| formula | symmetry | functional | lightness in the CIE L*a*b* color space | CIELAB a* | CIE 1976 b* coordinate | chroma (C*ab) |
|---|---|---|---|---|---|---|
| Pd6BP | R-3 | r2SCAN | 76 | 1 | 3 | 4 |
| Zr2Zn2Ga | C2/m | r2SCAN | 75 | 0.00 | 5 | 5 |
| Pa2N2Po | I4/mmm | r2SCAN | 65 | -1 | -3 | 3 |
| Nb3NiC | Cmcm | r2SCAN | 78 | 4 | 5 | 6 |
| Nb2MnCo9 | P4/mmm | r2SCAN | 83 | 0.00 | -1 | 1 |
| TaMn2Ni9 | P4/mmm | r2SCAN | 82 | 0.00 | -1 | 1 |
| HfNiIr2 | P4/mmm | r2SCAN | 77 | 1 | -6 | 6 |
| Mg3Hf2NbN6 | C2/m | r2SCAN | 52 | 1 | -15 | 15 |
| Ba2CuZn4Ga3 | P-4m2 | r2SCAN | 80 | 2 | 5 | 5 |
| LuPd5As | P4/mmm | r2SCAN | 83 | -4 | 10 | 11 |
| La8NiGa2 | C2/m | r2SCAN | 84 | -1 | 1 | 1 |
| In2Bi | I4/mmm | r²SCAN+rVV10 | 90 | 0.00 | 1 | 1 |
| Mg3Au4Sn | Im-3m | r2SCAN | 93 | 2 | -1 | 2 |
| Sc3Mo | Pnma | r2SCAN | 83 | -2 | 1 | 2 |
| Sr4Pd2Ag5 | P2/m | r2SCAN | 77 | -2 | 5 | 6 |
| Lu2ReC2 | Pnma | r2SCAN | 71 | 2 | -2 | 3 |